Calculated properties

compound & space group & case & theory & remark & result \\
\hline
Ge$_3$Mo$_8$Si$_3$Ti$_2$ & P1, No. 1 & neutral Ge vacancy (next to 2 Ge and 8 Mo), supercell of 32 atoms & HSE06 & - & average DOS within approximately ±0.4 eV of the Fermi level 0.403 states/eV per atom \\
(110) CN$_4$Sc$_5$ surface & I4/m, No. 87 & 10.1 Å thick film & PBEsol & - & surface energy 2.02 J/m^2 \\
PSb$_3$Zr$_5$ & P6$_3$/mcm, No. 193 & neutral Sb antisite on the Zr site (17-fold site), vs. pure elements, 36 atoms/cell & r2SCAN+SOC & doubtful: it includes the strain energy of another functional's geometry & energy of formation 3.95 eV \\
Y4SiGeS2 & I-4m2 & - & PBEsol & - & average DOS within approximately ±0.4 eV of the Fermi level 0.277 states/eV per atom \\
O$_2$RbYb & R-3m, No. 166 & S atom occupying an O lattice site, 1 out of 14 & HSE06 & - & average DOS within approximately ±0.4 eV of the Fermi level 0.508 states/eV per atom \\
(110) Al$_2$InNi$_3$ surface & P4/mmm, No. 123 & 8.3 Å thick film & HSE06 & - & calculated energy gap 0.00 eV \\
BaV2O6 & C2/m & F substituting for O (site 2 of 3), 1 in 36 & PBEsol & - & total magnetic moment per cell 1 μ_B; largest single-site spin moment (m$_{max}$) 0.161 μ_B \\
As$_5$In$_7$Sb$_2$ & C2/m, No. 12 & Se atom occupying a Sb lattice site, 1 out of 4 & rev-vdW-DF2 & doubtful: it includes the strain energy of another functional's geometry & energy of substitution -1.29 eV \\
fergusonite LaNbO$_4$ & - & Ir atom occupying a Nb lattice site, 1 out of 4 & PBEsol & - & total magnetic moment per cell 2 μ_B \\
RhRu$_3$ & P6$_3$/mmc, No. 194 & Cu atom occupying a Ru lattice site, 1 out of 18 & HSE06 & - & energy of substitution 0.75 eV \\
In6N5As & P31m & neutral In vacancy (site 3 of 3), 36-atom cell & HSE06 & - & calculated largest spacing between adjacent energy levels near the Fermi level 0.258 eV; calculated energy of the lowest unoccupied state relative to the highest occupied state 0.000 eV \\
cubic AsB & F-43m, No. 216 & Au atom occupying a B lattice site, 1 out of 27 & BEEF-vdW & doubtful & total magnetic moment per cell 0.273 μ_B; largest single-site spin moment (m$_{max}$) 0.041 μ_B \\
(010) CSe$_5$Y$_6$ surface & C2/m, No. 12 & 5.9 Å thick film & r2SCAN & - & surface energy 0.89 J/m^2 \\
AsMnOSc & P4/nmm, No. 129 & neutral Mn vacancy, supercell of 32 atoms & HSE06 & - & average DOS within approximately ±0.4 eV of the Fermi level 0.178 states/eV per atom; spin polarization around the Fermi energy 30.12 %; largest single-site spin moment (m$_{max}$) 4.238 μ_B \\
In3AlGa2P6 & Cm & - & r2SCAN & - & ρ 4.205 g/cc; mean distance to the closest neighbouring atom 2.426 Å; lattice constant a 17.55 Å; lattice parameter b 4.009 Å; unit-cell edge length c 8.035 Å; cell angle beta (conventional cell) 103.2 deg \\
Hf$_2$NbS$_8$Zr & P3m1, No. 156 & N atom occupying a S lattice site (site 1 of 8), 1 out of 24 & r2SCAN & - & average DOS within approximately ±0.4 eV of the Fermi level 0.297 states/eV per atom \\